Calculated properties

We ran HSE on Ag3As11 in Cm (+1% biaxial strain in the (001) plane) and found that its calculated Eg (direct) is 1.297 eV and its strain energy Es is 1.131 meV per atom.
When YZrZn4 in F-43m (on the lattice of YZrAl4) is calculated with HSE, the electronic density of states near the Fermi level (within about 0.2 eV) is 1.001 states/eV per atom.
We ran PET-MAD-S 1.6+D3(BJ) (machine-learned potential) on triclinic Hg₂AsI₂ in P1̄ (at p = 4 GPa) and found that its lowest zone-center optical phonon frequency (negative if imaginary) is 30.58 cm-1.
We ran GGA-PBEsol on cubic TaRuNiAl in F4̄3m and found that its cell volume per atom is 13.9 Å3/atom.
When rhombohedral CdBe₃STe₃ in R3m is calculated with GGA-PBEsol, the formation energy from the elements is -0.39 eV/atom.
We ran GGA-PBEsol on tetragonal Cu₄TiTe₄ in I4̄2m ([110] axis strained uniaxially by +0.75%) and found that its strain energy Es is 0.327 meV per atom and its uniaxial stress (tension positive) is 0.609 GPa.
We ran rVV10 on rhombohedral CdAt₂ in R3̄m (at p = 1.5 GPa) (remark: without LO-TO splitting) and found that its highest Γ-point phonon frequency is 120 cm-1.
When CsCl-type iron monoaluminide is calculated with r²SCAN, the total magnetic moment per atom is 0.40 μ_B/atom.
When tetragonal MgBePb₂As₄ in I4̄ is calculated with HSE12s, the CBM effective mass is 0.05 m_0.
When tetragonal Nb₂IrCu in P4/mmm is calculated with MS2, the cell volume per atom is 15.2 Å3/atom.
We ran vdW-DF-cx on tetragonal NaTl₂NbSe₄ in I4̄2m and found that its calculated Eg (direct) is 1.704 eV.
When rhombohedral BeCd₂ZnS₄ in R3m is calculated with r²SCAN, the cell parameter a is 3.868 angstrom, the lattice constant c is 38.94 angstrom, the crystal density is 4.219 g/cm3 and the nearest-neighbor distance averaged over all atoms is 2.325 angstrom.